OFR2 gives cubic Ag1 Cu1 (space group #221) (remark: doubtful) a ⟨v_F⟩ of 10.62 10⁵ m/s.
optB88-vdW predicts that tetragonal Au1 Mg2 Rh1 (space group #123) (remark: doubtful) has a ⟨v_F⟩ of 5.852 10⁵ m/s.